Simulation summary

We ran LAK on monoclinic ordered Hf$_{0.25}$Zr$_{0.75}$Ge (space group No. 8) (remark: doubtful: it includes the strain energy of another functional's geometry) and found that its energy of mixing from ZrGe and HfGe in the Cmcm structure is 1.049 meV/atom.

When HfZrGe2 (space group Pm) is calculated with LAK (remark: doubtful: it includes the strain energy of another functional's geometry), the energy of mixing from ZrGe and HfGe in the Cmcm structure is 1.734 meV/atom.